1. Nb6Al2C in I4/mmm: DFT-PBEsol crystal density 7.139 g/cm³, average nearest-neighbor distance 2.300 Å, a-axis lattice constant 6.252 Å, c lattice constant 7.418 Å, average first-shell bond length around the Nb site 2.141 Å
2. Pd2AgSn in Pmmm: DFT-PBEsol DOS within ~0.4 eV of E_F 0.473 states/eV per atom